DFT results

We ran LAK on r2SCAN geometries on an O atom (bonded to 1 Ga and 2 Zn at 1.78 to 1.92 Å) in melt-quenched amorphous InGaZnO4 (quench rate 270 K/ps) (sample 1, generated by quenching, no defect introduced) (remark: such values missed their lab check; a learned potential made the glass) and found that its NQCC C_Q for ¹⁷O is -4.66 MHz.